Simulation summary

HSEsol gives Rb2NaAs7 [R3, rhombohedral] a magnetic moment of 0.00 Bohr magnetons per atom.

DFT-r2SCAN gives EuIr3P [I4mm, tetragonal] a magnetic moment of 1.19 Bohr magnetons per atom.